DFT results

compound, symmetry, system, method, reflectance contrast between polarisations at 555 nm [points]
Hf2Al3C4, P63/mmc, -, r2SCAN, 12
Rb2LiCu5Se6, P-4m2, -, r2SCAN, 1
MgZr3CN3, Pm-3m, -, r2SCAN, 0
Ge3Te2Cl6, P-3, "wavelength: 555, thickness: 200", r²SCAN+rVV10, 2
Li2Ca6Sc4O11, P-3m1, -, r2SCAN, 7
AlW6O15F6, R-3, -, r2SCAN, 18
BaLaC4, I41/amd, -, r2SCAN, 1
Sc5Zr2TiN8, R-3m, -, r2SCAN, 5
SrLaC4, C2/m, -, r2SCAN, 9
Ac4SbS3, C2/m, -, r2SCAN, 3
CaLaSiI3, P-3m1, -, r2SCAN, 14
Mg6Ti3O5N4, P-3m1, -, r2SCAN, 2